reaction Ta(N(CH3)2)5(g) + 3 N2H4(g) → TaN(s) + 10 HCN(g) + 16 H2(g) by optB88-vdW//rev-vdW-DF2 (remark: this method missed its lab check, putting depositions too far uphill) → reaction energy without zero-point or thermal corrections 15.39 eV, ΔrG at 200 °C, pi = 1 bar for every gas -3.12 eV, ΔrG at 300 °C, pi = 1 bar for every gas -6.12 eV, ΔrG at 400 °C, pi = 1 bar for every gas -9.16 eV
monoclinic HfO2 (space group P21/c), Ti on Hf's site next to interstitial H, net spin 1 μB at charge -2 and 2 μB at charge -3 by HSE06 (remark: the pair isn't bound at some charges; the host also self-traps holes; such values missed their lab check) → emission linewidth at 0 K for hole capture by the -3 charge state 0.56 eV
cubic gallium arsenide, C–Ga complex (C(As)–Ga(As)), charge +1, Cs symmetry, local vibrational mode: the highest of 3 by RPBE at r2SCAN's lattice (remark: the structure may be metastable in r2SCAN; the ground state's spin is unsure) → harmonic wavenumber for a supercell of 64 lattice sites with single-k-point sampling 583 cm-1
dimerized Si(100) slab (2×1 reconstruction, one terminal H per dimer atom), band of the bend of SiH bonded to three Si (4 modes per cell) at the reacting site after the step Si-H* + Hf(NEt2)4 → Si-Hf(NEt2)3* + HNEt2, 1.2 nm² cell by PBEsol (remark: not checked against measurements; the product may have lower forms; rough, from few k-points) → IIR per cell (in-plane, x + y) 1100 km/mol